Calculated properties

r2SCAN meta-GGA run on In-Zn-O in the amorphous phase (In:Zn at. ratio 1:1), O atom (bonded to 3 In; to 4 In without the defect; 3.81 Å from the defect) at interstitial H (charge -1; as a hydroxyl; nearest metals In at 2.6 Å, In at 2.6 Å, Zn at 2.7 Å, In at 2.7 Å and Zn at 2.7 Å) (remark: such values missed their lab check; a learned potential made the glass; the structure isn't a minimum in HSE06; it may ionize in a larger cell; metals trap two of the electrons, and in HSE06 such forms are almost never as stable as charge +1; includes a lasting rearrangement of the glass) finished: C_Q (e²qQ/h) of ¹⁷O = 2.30 MHz, EFG asymmetry parameter η = 0.66
HSE06 on r²SCAN geometries run on melt-quenched amorphous InGaZnO4 (quench rate 3 K/ps), Zn atom (bonded to 4 O; 2.04 Å from the defect) at an O vacancy (charge 0; the missing O was bonded to 2 In and 1 Zn; nearest metals In at 1.8 Å, In at 1.9 Å, Zn at 2.0 Å, Ga at 3.0 Å and Zn at 3.4 Å) (remark: such values missed their lab check; a learned potential made the glass) finished: ⁶⁷Zn quadrupolar coupling constant C_Q = 28.1 MHz
RPBE run on 6-atom Sn cluster on the bare TiN(100) surface, before reaction with the surface (remark: the same calculation in r2SCAN+rVV10 missed its lab check; a larger cell may hold a lower, longer shape) finished: energy of the heaped or upright form less the flat-lying form = -0.61 eV
DLPNO-CCSD(T)/CBS//B3LYP-D4 plus ωB97M-V/SMD solvation run on the aqueous reaction H2O2 + Ge(SiH3)3(OSiH3) → H2O + Ge(SiH3)2(OSiH3)2, undissociated molecules at 1 mol/L in pure water, no explicit solvent (remark: checked against only a few measurements) finished: ΔG at 25 °C = -445.0 kJ mol⁻¹
r²SCAN-D4//ωB97X-D3(BJ) run on gaseous Ta(NH2)4⁻, singlet, anion of: tetraamidotantalum (remark: the ion is at best metastable) finished: singlet-to-triplet electronic energy change = 0.28 eV
transition-state theory on ωB97M-V//r²SCAN+rVV10 run on amorphous SiO2 film surface with an areal OH density of 4.1/nm², reaction C4H7O2* + H* → C3H8 + CO2* at a full inhibitor layer of butanoic acid (bound by nPrCOOH + OH* → C4H7O2* + H2O; 3.4 per nm²), A = 1.45 nm² per cell (remark: r2SCAN+rVV10 missed its lab check on layers' densities and losses; a higher saddle may lie on the way; one patch of a glass that a learned potential made; the loss may only thin the layer; the slab has a lower form; with estimated vibrations) finished: log₁₀ of the net reaction rate per surface site (s⁻¹) at 150 °C, side reactions ignored = -31.9, log₁₀ of the net reaction rate per surface site (s⁻¹) at 250 °C, side reactions ignored = -23.2, log₁₀ of the net reaction rate per surface site (s⁻¹) at 350 °C, side reactions ignored = -17.3, log₁₀ of the net reaction rate per surface site (s⁻¹) at 450 °C, side reactions ignored = -13.1
r2SCAN meta-GGA run on beta-gallium(III) oxide (C2/m), nitrogen incorporated on the oxygen sublattice (N_O), 4i Wyckoff site, 3 Ga neighbours, mean distance 1.87 Å finished: number of unpaired electrons in the +1 charge state = 0.0, number of unpaired electrons in the 0 charge state = 1, number of unpaired electrons in the -1 charge state = 0.0, local magnetic moment on the N atom in charge state 0, within its PAW sphere = 0.60 μ_B
rev-vdW-DF2 run on N2H4 + I → NH2NH + HI reaction with all species adsorbed on Mo(321) finished: dTS(N-H), breaking bond = 2.15 angstrom, length of the forming H-I bond in the transition state = 1.74 angstrom, magnitude of the imaginary frequency at the transition state in the rigid-slab approximation = 185 1/cm, net QTAIM charge on the adsorbate in the transition state = -0.53 e, change in forward activation energy on including zero-point energy = -0.21 eV
transition-state theory on ωB97M-V//r²SCAN+rVV10 with a CCSD(T) cluster correction run on dimer-reconstructed Si(100)-(2×1) surface with each dimer atom capped by one H, etch step (*Si)2(*SiH)SiH + CF2(g) → (*Si)(*SiH)SiH-CF2-*Si (CF2 inserting into the Si-Si back bond), surface area of 1.18 nm² per cell (remark: r2SCAN+rVV10 missed its lab check on barriers) finished: log10 of the rate of passing over the activation barrier in s⁻¹ per available site, gas reactant at 1 Torr, 25 °C = -8.5, log10 of the rate of passing over the activation barrier in s⁻¹ per available site, gas reactant at 1 Torr, 250 °C = -4.4, log10 of the rate of passing over the activation barrier in s⁻¹ per available site, gas reactant at 1 Torr, 600 °C = -2.1, log10 of the rate coefficient in s⁻¹ for crossing the activation barrier from the adsorbed state, 25 °C = -1.2, log10 of the rate coefficient in s⁻¹ for crossing the activation barrier from the adsorbed state, 250 °C = 3.8
binary-encounter-Bethe (BEB) theory on Hartree-Fock orbitals with an ωB97M-V threshold run on gaseous TaCpCl4, name: tetrachloro(cyclopentadienyl)tantalum (remark: not checked against measurements; Hartree-Fock's electronic state may differ from DFT's) finished: electron collisional ionisation rate coefficient in a Maxwellian plasma with kT_e = 2 eV = 5.3e-16 m³/s, electron collisional ionisation rate coefficient in a Maxwellian plasma with kT_e = 3 eV = 4.7e-15 m³/s, electron collisional ionisation rate coefficient in a Maxwellian plasma with kT_e = 5 eV = 3.3e-14 m³/s, electron collisional ionisation rate coefficient in a Maxwellian plasma with kT_e = 10 eV = 1.8e-13 m³/s
ωB97X-D3(BJ) run on gaseous ZrOCl2⁻, doublet, anion of: dichlorooxozirconium finished: ZPE correction = 0.115 eV
DD-r²SCAN run on wurtzite zinc(II) oxide, indium incorporated on the zinc sublattice (In_Zn), most favourable atomic arrangement for each defect charge (remark: not checked against measurements) finished: algebraically smallest eigenvalue of Pij, the elastic dipole tensor, in the +1 charge state with EF at the valence-band edge (positive if the crystal expands) = 6.9 eV, intermediate principal value of the force dipole tensor (elastic dipole, positive for dilation of the crystal) in the +1 charge state, EF at the valence band top = 9.1 eV, highest principal component of the elastic dipole tensor, P_max (charge state +1, Fermi level at the valence band maximum, positive for expansion of the host) = 9.1 eV
scalar-relativistic r²SCAN run on pair of neutral Li and Bi atoms in vacuum, Li → Bi (at rest), vs. E_lab, classical scattering on the repulsive part of V(r), lowest state found (remark: not checked against measurements) finished: nuclear stopping cross-section Sn(E) at E = 103 eV = 16.0 eV Å², nuclear stopping cross-section Sn(E) at E = 310 eV = 25.8 eV Å², nuclear stopping cross-section Sn(E) at E = 1033 eV = 37.5 eV Å², nuclear stopping cross-section Sn(E) at E = 3100 eV = 47.1 eV Å²
ωB97X-D3(BJ) run on gaseous TiBr3⁺, singlet, cation of: titanium tribromide finished: ZPE correction = 0.095 eV
ωB97M-V/C-PCM//B3LYP-D4 run on breaking of the boron–oxygen bond of BF2–OSi(OH)3, a molecular model of borosilicate glass, by solvent water with the aid of H3PO4, associative pathway, 3 additional explicit waters, etchant concentration 1 mol/L (remark: this method missed its lab check; the change with temperature is unreliable) finished: log10 of the Eyring rate constant per bond (s⁻¹) at 80 °C and 1 M etchant = 8.0, log10 of the Eyring rate constant per bond (s⁻¹) at 160 °C and 1 M etchant = 7.8
HSE06 on r²SCAN+rVV10 geometries run on slab model of the tetragonal HfO2 (001) surface (P42/nmc, free-standing, 6 cation layers), indices based on a 3.6 × 3.6 × 5.2 Å unit cell, F substituted for 2 O per 25 Å² on each face, 2 F per O removed (remark: not checked against measurements; it may have no barrier to the lower form; only metastable; the k-mesh can miss a band edge) finished: bulk-referenced electron affinity (average of the two surfaces) = 3.28 eV